Simulation summary

compound  case  theory  remark  result
pristine C54 TiSi2(001)  surface Ti atom (bonded to 8 Si, and to Cl of the adsorbate; level with the adsorbate-free surface's top heavy atom) beside intact adsorbed SiMe3Cl, coverage 0.64 per nm²  RPBE ΔSCF on r2SCAN+rVV10 geometries  its lab check passed, but had no case like this; the thin slab distorts; the surface is metastable, as it has a lower form; its calibration, in a metal, may not carry over; at best metastable, as a reacted form is lower  core-level Ti 2p3/2 binding energy (from the Fermi level, calibrated to one measured line) 453.91 eV
bare, unpassivated (100) TiN  surface Ti atom (bonded to 6 N; 2.2 Å below the surface's top heavy atom; one of 13 alike)  r2SCAN ΔSCF on r2SCAN+rVV10 geometries  its lab check passed, but had no case like this; its calibration, in a metal, may not carry over  core-level Ti 2p3/2 binding energy (from the Fermi level, calibrated to one measured line) 454.55 eV
amorphous HfO2 sandwiched between TiN(001) electrodes with 5.2 additional O atoms/nm²  Ti atom (bonded to 1 H at 1.78 Å and 6 N at 2.05 to 2.18 Å; bonded to the added H; 2.2 Å into the electrode from the electrode's outer plane) at interstitial H (3.2 Å into the electrode from the electrode's outer plane) in a stack  r2SCAN ΔSCF  atoms' shifts narrowly missed their lab check; one small model of the interface; the stack has a lower, rebuilt form  core-level Ti 2p3/2 binding energy (from the Fermi level, calibrated to one measured line) 455.14 eV; core-level Ti 2p binding-energy shift (relative to the mean line inside the electrode without the defect) 0.08 eV
hydroxylated anatase TiO2(001), with 4.7 terminal OH per nm²  surface Ti atom (bonded to 5 O, and to O of the adsorbate; 1.5 Å below the adsorbate-free surface's top heavy atom) beside the adsorbed product of the step O-TiCl3* + H2O → O-TiCl2(OH)* + HCl (earlier: TiCl4 binds at O-H and loses Cl as HCl), coverage 0.78 per nm²  r2SCAN ΔSCF on r2SCAN+rVV10 geometries  its lab check passed, but had no case like this; the real surface's full reconstruction is left out; its calibration, in a metal, may not carry over; the product may have lower forms; less sure for a transition metal in a compound  core-level Ti 2p3/2 binding energy (from the vacuum level of the adsorbate-free surface, calibrated to one measured line) 463.57 eV